- α-cristobalite SiO2(101) with a single-silanol density of 4.9 nm⁻², band of the antisymmetric C-H stretch of CH3 bonded to N (the lower in wavenumber of 2 such; 5 modes per cell) at the reacting site after the step Zr-O-H* + Hf(NMe2)4 → Zr-O-Hf(NMe2)3* + HNMe2 (earlier: ZrCl4 binds at O-H and loses Cl as HCl, then H2O replaces the grafted group's Cl with OH, releasing HCl (three times)), A_cell = 1.6 nm²: r²SCAN+rVV10 (remark: the product may have lower forms) mean length of the stretching bonds 1.101 Å, Cartesian force constant between the bond's two atoms (along the bond) 27.4 eV/Å²